Computed values

We ran harmonic transition-state theory on r²SCAN+rVV10//rev-vdW-DF2 on CH3CO* → CH3* + CO* on Rh(100) (remark: the same calculation in rev-vdW-DF2 missed its lab check on barriers) and found that its log10 of the forward rate constant in s⁻¹ at 200 °C is 2.9, its log10 of the forward rate constant in s⁻¹ at 300 °C is 4.7, its log10 of the forward rate constant in s⁻¹ at 400 °C is 6.0 and its log10 of the reverse rate constant in s⁻¹ at 300 °C, per site at unit coverages is 0.9.
When the reaction Ru(C6H6)(tmm)* → Ru(cyclo[CCHCHCHCHCH])(tmm)* + H* on Ru(0001) precovered with 10.1 H per nm² (1.59 nm² cell, tmm: trimethylenemethane) is calculated with harmonic transition-state theory on r²SCAN+rVV10//rev-vdW-DF2 (remark: the same calculation in rev-vdW-DF2 missed its lab check on clean surfaces' barriers; the barrier may be too high, as the path starts above the reactants' lowest state; the search may have missed a lower arrangement of the layer; may be too fast, as any rise to the separated fragments isn't counted), the log10 of the forward rate constant in s⁻¹ at 200 °C is 5.5, the log10 of the forward rate constant in s⁻¹ at 300 °C is 6.8 and the log10 of the forward rate constant in s⁻¹ at 400 °C is 7.7.
We ran harmonic transition-state theory on rev-vdW-DF2 on C5H6(ad) → C5H5(ad) + H(ad) on the (100) facet of Ir (remark: this method missed its lab check on barriers) and found that its log10 of the forward rate constant in s⁻¹ at 200 °C is 11.2, its log10 of the forward rate constant in s⁻¹ at 300 °C is 11.6, its log10 of the forward rate constant in s⁻¹ at 400 °C is 11.9, its log10 of the reverse rate constant in s⁻¹ at 300 °C, per site at unit coverages is 3.6 and its log₁₀ of the surface reaction probability per collision from the gas phase at 300 °C is 0.0.
When H transfer to the surface, Mo((CH3)3CN)2(N(CH3)2)2* → Mo(CH3C(CH2)(CH3)N)((CH3)3CN)(N(CH3)2)2* + H*, on the (321) surface of molybdenum carrying 9.0 preadsorbed NH per nm² (slab cell with a surface area of 1.67 nm²) is calculated with harmonic transition-state theory on rev-vdW-DF2 (remark: this method missed its lab check on clean surfaces' barriers; the layer rearranges into a higher form than its reference, and a lower one may exist; it may split as it lands; the barrier may be far too high, as the path may not begin at the reactant's lowest pose; the search may have missed a lower arrangement of the layer; may be too fast, as any rise to the separated fragments isn't counted), the log10 of the forward rate constant in s⁻¹ at 200 °C is -5.9, the log10 of the forward rate constant in s⁻¹ at 300 °C is -2.1 and the log10 of the forward rate constant in s⁻¹ at 400 °C is 0.5.
We ran harmonic transition-state theory on RPBE//rev-vdW-DF2 on the reaction Al(N(CH3)2)(iPr-amd)* → Al(N(CH3)2)* + iPr-amd* on Al-terminated Ni2Al3(10-11) (iPr-amd: N,N'-diisopropylacetamidinate) (remark: a much lower path may exist; DFT didn't follow the whole path) and found that its log10 of the forward rate constant in s⁻¹ at 200 °C is -0.7, its log10 of the forward rate constant in s⁻¹ at 300 °C is 1.7, its log10 of the forward rate constant in s⁻¹ at 400 °C is 3.3 and its log10 of the reverse rate constant in s⁻¹ at 300 °C, per site at unit coverages is -3.9.
We ran harmonic transition-state theory on rev-vdW-DF2 on the reaction Cu(Cp)* → Cu(cyclo[CCHCHCHCH])* + H* on Al/Cu-terminated θ-CuAl2(101) (remark: this method missed its lab check on barriers) and found that its log10 of the forward rate constant in s⁻¹ at 200 °C is -0.8, its log10 of the forward rate constant in s⁻¹ at 300 °C is 1.7, its log10 of the forward rate constant in s⁻¹ at 400 °C is 3.4 and its log10 of the reverse rate constant in s⁻¹ at 300 °C, per site at unit coverages is 5.4.
We ran harmonic transition-state theory on optB88-vdW//rev-vdW-DF2 on the reaction Cu(cyclo[CH2CH2CHCHCH2CHCHCH])(hfac)* → Cu(hfac)* + cyclo[CH2CH2CHCHCH2CHCHCH]* on Al/Cu-terminated η2-CuAl(001) (axes b < c < a) (hfac: hexafluoroacetylacetonate) (remark: the same calculation in rev-vdW-DF2 missed its lab check on barriers; close to its periodic image, so may depend on the cell's size; no saddle, and the path may rise further) and found that its log10 of the forward rate constant in s⁻¹ at 200 °C is 10.6, its log10 of the forward rate constant in s⁻¹ at 300 °C is 10.9 and its log10 of the forward rate constant in s⁻¹ at 400 °C is 11.2.
We ran harmonic transition-state theory on rev-vdW-DF2 on the CH3C(CH2)CH3–H bond-breaking step CH3CH(CH2)CH3* → CH3C(CH2)CH3* + H* on Al-terminated D023-ZrAl3(110) (remark: this method missed its lab check on barriers) and found that its log10 of the forward rate constant in s⁻¹ at 200 °C is 4.3, its log10 of the forward rate constant in s⁻¹ at 300 °C is 5.8, its log10 of the forward rate constant in s⁻¹ at 400 °C is 6.8 and its log10 of the reverse rate constant in s⁻¹ at 300 °C, per site at unit coverages is 6.5.
We ran harmonic transition-state theory on optB88-vdW//rev-vdW-DF2 on the reaction Ru(acac)2(CO)2* → Ru(acac)(CO)2* + acac* on Al-terminated RuAl(100) precovered with 1.9 CH3CH(CH2)CH3 per nm² (1.61 nm² cell, acac: acetylacetonate) (remark: the same calculation in rev-vdW-DF2 missed its lab check on clean surfaces' barriers; may be too fast, as any rise to the separated fragments isn't counted) and found that its log10 of the forward rate constant in s⁻¹ at 200 °C is 13.0, its log10 of the forward rate constant in s⁻¹ at 300 °C is 13.1 and its log10 of the forward rate constant in s⁻¹ at 400 °C is 13.1.
We ran harmonic transition-state theory on r²SCAN+rVV10//rev-vdW-DF2 on bond scission in adsorbed CH3I yielding CH3* + I* on the Ni/Si termination of NiSi(010) (Miller indices for b < a < c) (remark: the same calculation in rev-vdW-DF2 missed its lab check on barriers) and found that its log10 of the forward rate constant in s⁻¹ at 200 °C is 5.0, its log10 of the forward rate constant in s⁻¹ at 300 °C is 6.3, its log10 of the forward rate constant in s⁻¹ at 400 °C is 7.2, its log10 of the reverse rate constant in s⁻¹ at 300 °C, per site at unit coverages is -11.4 and its log₁₀ of the surface reaction probability per collision from the gas phase at 300 °C is -2.8.
We ran harmonic transition-state theory on RPBE//rev-vdW-DF2 on the reaction Al(dmap)I2* → Al(dmap)I* + I* on Al/Ni-terminated NiAl(110) (dmap: 1-dimethylamino-2-propoxide) (remark: a bond is so stretched that an adsorbate may be little more than its pieces; the barrier may be too low, as DFT didn't follow the whole path; the reactant is unbound in this method, so this means little) and found that its log10 of the forward rate constant in s⁻¹ at 200 °C is 12.4.